Calculated properties

When the isolated neutral Se–Ir diatomic system (pair energy minus the sum of the isolated-atom energies, lowest state found) is calculated with scalar-relativistic LDA (remark: not checked against measurements), the interaction energy (0.35 Å apart) is 8933.1 eV, the interaction energy (0.4 Å apart) is 6120.4 eV, the interaction energy (0.45 Å apart) is 4317.4 eV, the interaction energy (0.5 Å apart) is 3082.9 eV, the interaction energy (0.6 Å apart) is 1609.4 eV and the interaction energy (0.7 Å apart) is 900.2 eV. When the gas-phase dissociation Zn(NiPr2) → Zn + NiPr2 is calculated with PBE0-D3(BJ)//ωB97X-D3(BJ) (remark: not checked against measurements), the bond dissociation energy at 0 K is 0.47 eV. When the clean In₂O₃(111) surface of the bixbyite phase (1.78 nm² surface cell) is calculated with r2SCAN+rVV10, the highest occupied level of the slab (relative to vacuum) is -6.51 eV and the lowest unoccupied level of the slab (relative to vacuum) is -5.09 eV. We ran DFT-r2SCAN on Bᵢ migration in zinc-blende gallium monoarsenide [F4̄3m] (path: the lowest for long-range travel, charge +1) (remark: a rival form or path lies close; this method missed its lab check) and found that its migration barrier at a hydrostatic volume change of -1.5% is 0.763 eV, its migration barrier at a hydrostatic volume change of +1.5% is 0.740 eV, its migration barrier at -2% biaxial strain in the (001) plane in the most favourable orientation is 0.918 eV, its migration barrier at +2% biaxial strain in the (001) plane in the most favourable orientation is 0.797 eV, its migration barrier at -1% strain under uniaxial stress along [110] in the most favourable orientation is 0.812 eV and its migration barrier at +1% strain under uniaxial stress along [110] in the most favourable orientation is 0.723 eV. We ran r2SCAN+rVV10 on the reaction O-H* + HfCp2Me2 → O-Hf(C5H5)2Me* + CH4 (HfCp2Me2 = bis(cyclopentadienyl)dimethylhafnium) on amorphous HfO2 with 6.7 OH per nm² (1.19 nm² cell) (remark: this method missed its lab check on barriers; one patch of a glass that a learned potential made) and found that its activation barrier (from the adsorbed state) is 0.78 eV and its transition-state energy (relative to the separated reactants) is -0.43 eV. When an O atom (neighbours Ga at 1.86 Å (which has 5 O), In at 2.05 Å (5 O), In at 2.24 Å (6 O)) in amorphous In-Ga oxide (In:Ga = 1:1) (defect-free, quenched sample 3) is calculated with r2SCAN ΔSCF (remark: not checked against measurements; a learned potential made the glass), the core-level O 1s binding-energy shift (relative to its element's mean in the defect-free film) is -0.27 eV. When the reaction C4H10N* + H2O → BuNH2 + OH* at a full inhibitor layer of butylamine (bound by BuNH2 → C4H10N* + ½ H2; 6.1 per nm²) on clean Cu(111) surface (10 Pa gas pressure, 1.48 nm² cell) is calculated with transition-state theory on optB88-vdW//r2SCAN+rVV10 (remark: r2SCAN+rVV10 missed its lab check on layers' densities and losses; an unconfirmed saddle; with estimated vibrations), the log10 of the net rate per site in s⁻¹, ignoring competing reactions (150 °C) is -2.1, the log10 of the net rate per site in s⁻¹, ignoring competing reactions (250 °C) is -1.1, the log10 of the net rate per site in s⁻¹, ignoring competing reactions (350 °C) is -0.4 and the log10 of the net rate per site in s⁻¹, ignoring competing reactions (450 °C) is 0.2. When heavily doped GaAs (F-43m) with 1.56% substitution of Ga by Mg ([Mg] = 3.4×10²⁰ cm⁻³) (periodically repeated neutral dopants, lattice constants fixed at the undoped r2SCAN values, no SOC) is calculated with LAK on r2SCAN geometries (remark: not checked against measurements), the number of free holes per dopant is 1. When one H2 molecule in organosilicate glass (SiCOH) with 25% of its bridges as Si-CH₂-Si (Si₃₂C₁₆O₄₈H₃₂ model) (one cell's permeation bottleneck, inside a 9 Si/3 C/6 O ring, center 1.06 Å from the nearest original glass atom position, tightest contact 1.94 Å from H to H) is calculated with rev-vdW-DF2 on r2SCAN+rVV10 geometries (remark: not checked against measurements; the glass is a bond-switching model), the barrier to permeation (highest point of the easiest path through the glass, relative to the free gas) is 0.44 eV and the barrier to diffusion (highest point of the easiest path through the glass, relative to the lowest site) is 0.56 eV. We ran binary-encounter-Bethe (BEB) theory on Hartree-Fock orbitals with an ωB97M-V threshold on gaseous HfHF (name: fluorohydridohafnium) (remark: not checked against measurements; Hartree-Fock's electronic state may differ from DFT's; spin-contaminated) and found that its electron-impact ionization rate coefficient (Maxwellian electrons, kT = 2 eV) is 8.9e-16 m³/s, its electron-impact ionization rate coefficient (Maxwellian electrons, kT = 3 eV) is 4.3e-15 m³/s, its electron-impact ionization rate coefficient (Maxwellian electrons, kT = 5 eV) is 1.8e-14 m³/s and its electron-impact ionization rate coefficient (Maxwellian electrons, kT = 10 eV) is 6.4e-14 m³/s. When Y-doped polar orthorhombic Hf₀.₅Zr₀.₅O₂ (Pca2₁) with Y on 12.5% of cation sites and charge-compensating vacancies on 3.12% of O sites (zero pressure, one Hf₁₄Zr₁₄Y₄O₆₂ SQS) is calculated with r2SCAN+rVV10, the mean Born effective charge of Y is 3.95 e, the mean Born effective charge of Hf is 5.16 e, the mean Born effective charge of Zr is 5.27 e and the mean Born effective charge of O is -2.61 e. We ran DFT-HSE06 on a Si atom (bonded to 4 Si at 2.35 to 2.44 Å; 1.4 Å from the defect's centre; 0.8 Å into the Si from the interface) at an O vacancy (charge 0; 0.2 Å into the amorphous SiO2 from the interface) in a stack of SiO₂/Si(110) interface (remark: one small model of the interface) and found that its intrinsic-atomic-orbital (IAO) charge of Si (ground state) is -0.19 e. We ran transition-state theory on r2SCAN+rVV10 on the reaction O-H* + TiI4 → O-TiI3* + HI on methylated amorphous SiO₂ as a model for SiOCH, with 2.8 Si–CH₃ nm⁻² and 1.4 OH nm⁻² (10 Pa gas pressure, 1.45 nm² cell) (remark: this method missed its lab check on sticking probabilities; one patch of a glass that a learned potential made; the slab may have a lower form) and found that its Arrhenius activation energy of the reaction from the adsorbed state (250 °C) is 0.34 eV, its log10 of the prefactor of the reaction from the adsorbed state in s⁻¹ (250 °C) is 12.3, its log10 of the rate constant of the reaction from the adsorbed state in s⁻¹ (250 °C) is 9.1, its log10 of the reverse rate constant in s⁻¹ (250 °C) is 6.7 and its log10 of the reaction probability per collision (250 °C) is -3.6. We ran HSE06 (partly with r2SCAN force constants) + T-matrix on Si(In) in zinc-blende indium monophosphide [F4̄3m] (net charge +1 e) (remark: not checked against measurements; the defect's scattering is probably a little low; a weak resonance can come from the cell's size) and found that its resonant phonon-scattering frequency is 3.2 THz. We ran ωB97M-V/SMD//B3LYP-D4 with no outer waters and a literature proton hydration energy on the aqueous equilibrium [Si(C4H5O6)(OH)3] ⇌ [Si(C4H4O6)(OH)3]⁻ + H⁺ (ligand, in any protonation state: L-tartrate) (remark: this method missed its lab check; the method's mean absolute error on like measurements is 4.1 log units) and found that its pKa at 25 °C is -0.4 and its standard Gibbs energy of reaction at 25 °C is -2.1 kJ/mol. When Sr(Ga) in wurtzite gallium mononitride (spin magnetic moments of 1 and 0 μB in charge states 0 and -1, respectively) is calculated with DFT-r2SCAN (remark: from an extrapolated curve; such barriers missed their lab check, and real ones can be far lower), the classical capture barrier from the configuration-coordinate curves (hole capture at charge -1) is 0.01 eV. When Alᵢ in C40 moly disilicide is calculated with r2SCAN with HSE06 band edges + a hydrogenic model with r2SCAN's band mass (remark: an unsure finite-size correction; a lower state may be missing; the guest may have taken a host atom's site; this method missed its lab check), the transition level above valence band (+1/0) is 0.54 eV and the transition level below conduction band (+1/0) is 0.00 eV. We ran ωB97X-D3(BJ) on the exit-channel complex of the gas-phase HfI₄ + Si₂H₆ → HfHI₃ + SiH₃SiH₂I ligand exchange (in the singlet electronic state) and found that its Hf-H Mayer bond order (shorter additional bond between the two reactants) is 0.20, its Hf-H distance (longer additional bond between the two reactants) is 2.22 Å, its Hf-H Mayer bond order (longer additional bond between the two reactants) is 0.18 and its total Hirshfeld charge on the first reactant's atoms is -0.05 e. We ran rev-vdW-DF2 on the surface reaction SiH₄_ads → SiH₃_ads + H_ads on Ir(111) with 7.8 × 10¹⁴ cm⁻² of preadsorbed Si (surface cell area 1.03 nm²) and found that its Si-H distance in the transition state (breaking bond) is 1.65 Å, its magnitude of the transition state's imaginary frequency (rigid slab) is 257 cm-1, its net Bader charge on the adsorbate in the transition state is -0.09 e and its zero-point correction to the forward barrier is -0.07 eV. We ran r2SCAN+rVV10//rev-vdW-DF2 on the AlH₂F* → AlHF* + H* step on the Al-terminated γ-TiAl(110) slab (remark: the same calculation in rev-vdW-DF2 missed its lab check; the slab's lower magnetic state isn't used) and found that its energy of the transition state relative to the gas-phase reactant is -2.12 eV. When the (Sb(Si) + V(Si)) complex in c-elemental silicon (in the most stable geometry along its diffusion pathway) is calculated with DFT-r2SCAN (remark: a rival form or path lies close; energies and stresses disagree on it; this method missed its lab check), the relaxation volume (charge +1, Fermi level at the valence band top) is -1.4 Å³ and the relaxation volume (charge +1, Fermi level at the conduction band bottom) is -4.2 Å³. When an O atom (bonded to 3 Ga; 3.35 Å from the defect) at an O vacancy (charge +2; the missing O was bonded to 1 Ga and 2 Zn; nearest metals Ga at 2.3 Å, Zn at 2.9 Å, Ga at 2.9 Å, Zn at 2.9 Å and Ga at 3.3 Å) in amorphous Ga-Zn oxide (Ga:Zn = 5:1) is calculated with HSE06 on r2SCAN geometries (remark: such values missed their lab check; a learned potential made the glass), the quadrupole coupling C_Q of ¹⁷O is 5.88 MHz. We ran DFT-HSE06 on wurtzite GaN with Sc on 50% of the cation sites, with the dopants filling adjacent basal planes in turn (stress-free, Ga24Sc24N48 cell, single domain) (remark: not checked against measurements) and found that its elastic constant C11 is 276 GPa, its elastic constant C12 is 118 GPa, its elastic constant C13 is 117 GPa, its elastic constant C33 is 247 GPa and its elastic constant C44 is 63 GPa. We ran DFT-PBEsol on Al(Ni) in MnP-type nickel monosilicide (remark: not checked against measurements) and found that its lowest principal value of the elastic dipole (positive if it expands the crystal) is 6.2 eV, its middle principal value of the elastic dipole (positive if it expands the crystal) is 9.2 eV and its highest principal value of the elastic dipole (positive if it expands the crystal) is 10.9 eV.